r2SCAN+rVV10 gives tetragonal (P42/nmc) Hf0.5Zr0.5O2 with C on 1.56% of the anion sites and compensating vacancies on 1.56% of the O sites (stress-free, one quasi-random Hf16Zr16CO62 cell) an effective coordination number of C of 4.0 and a mean bond length of C of 2.159 Å.